formula	symmetry	functional	c44 [GPa]	ν (Hill average)	polycrystalline longitudinal elastic wave velocity vl [km s⁻¹]	vt (polycrystal) [km s⁻¹]	θD from the mean sound velocity [K]
hexagonal Co4PdPt3	P-6m2	EAM (force field)	54.12	0.383	4.507	1.961	282.0
ScZrP2	P4/mmm	PET-OMAD-S (machine-learned potential)	42.12	0.266	6.784	3.832	485.0